DFT results

Calculations on tetragonal (P42/nmc) Hf0.5Zr0.5O2 with Ti on 6.25% of the cation sites (clamped to the polar phase's (001) plane at -3% biaxial strain, in its own lowest orientation, one quasi-random Hf15Zr15Ti2O64 cell) with r²SCAN+rVV10 yield an effective coordination number of Ti of 4.3, a mean bond length of Ti of 1.877 Å, an effective coordination number of Hf of 6.3, a mean bond length of Hf of 2.103 Å, an effective coordination number of Zr of 6.5 and a mean bond length of Zr of 2.129 Å.
Calculations on ZrO<sub>2</sub> in the tetragonal P42/nmc phase with 6.25% titanium substitution on the cation sublattice (in-plane cell vectors of the polar phase's (111) plane scaled by +3% biaxial strain, own orientation of lowest energy, one special quasi-random Zr<sub>30</sub>Ti<sub>2</sub>O<sub>64</sub> cell) with r²SCAN+rVV10 (remark: the tetragonal cell is distorted, and is tetragonal only on average) yield an effective coordination number of Ti of 5.0, a mean bond length of Ti of 1.937 Å, an effective coordination number of Zr of 6.2, a mean bond length of Zr of 2.137 Å, an effective coordination number of O of 3.1 and a mean bond length of O of 2.121 Å.
Calculations on rutile TiO2 with 5 Ge for Ti in 8 formula units (one quasi-random cell, stress-free, space group Immm) with r²SCAN+rVV10 (remark: not checked against measurements) yield an effective coordination number of Ti of 6, a largest displacement of Ti from its ideal site of 0.00 Å and a largest displacement of O from its ideal site of 0.05 Å.
With r²SCAN+rVV10, we obtain for (Al + F)-doped rutile TiO<sub>2</sub> (8-f.u. cell, 1 Ti replaced with Al, 1 O replaced with F) (fully strained (110) epilayer on IrO<sub>2</sub>, lowest-energy configuration sampled, SG Cm) (remark: not checked against measurements) an effective coordination number of Ti of 5.1, a largest displacement of Ti from its ideal site of 0.28 Å, a largest displacement of O from its ideal site of 0.06 Å and a largest displacement of F from its ideal site of 0.15 Å.
Calculations on rutile-phase TiO<sub>2</sub> containing 2 Al in place of Ti and 1 vacant O site per 16 formula units (lowest arrangement found, (100) film at 0% biaxial strain, space group Fmm2) with r²SCAN+rVV10 (remark: not checked against measurements; functionals give different space groups) yield an effective coordination number of Ti of 5.6, a largest displacement of Ti from its ideal site of 0.39 Å and a largest displacement of O from its ideal site of 0.18 Å.
With r²SCAN+rVV10, we obtain for polar orthorhombic Hf<sub>0.5</sub>Zr<sub>0.5</sub>O<sub>2</sub> with Ti substituting for 12.5% of the cations ((001) layer biaxially strained by 0%, one Hf<sub>14</sub>Zr<sub>14</sub>Ti<sub>4</sub>O<sub>64</sub> quasirandom cell, no configurational averaging) an effective coordination number of Ti of 6.0, a mean bond length of Ti of 2.010 Å, an effective coordination number of Hf of 6.7, a mean bond length of Hf of 2.126 Å, an effective coordination number of Zr of 6.7 and a mean bond length of Zr of 2.140 Å.
Calculations on a superlattice of alternating (111) layers of perovskite SrTiO<sub>3</sub> and SrHfO<sub>3</sub> (period: 1 + 3 cation planes, stress: zero, space group: P21/c) with r²SCAN+rVV10 (remark: not checked against measurements) yield an effective coordination number of Ti of 6, a largest displacement of Ti from its ideal site of 0.00 Å, a mean bond length of Hf of 2.070 Å, a shortest bond of Hf of 2.055 Å, an effective coordination number of Hf of 6 and a largest displacement of Hf from its ideal site of 0.03 Å.
With r²SCAN+rVV10, we obtain for the perovskite phase of CaTiO<sub>3</sub> ((110) film clamped to the lattice of SrRuO3, space group Pna21) (remark: not checked against measurements) an effective coordination number of Ti of 5.7, a largest displacement of Ti from its ideal site of 0.12 Å and a largest displacement of O from its ideal site of 0.46 Å.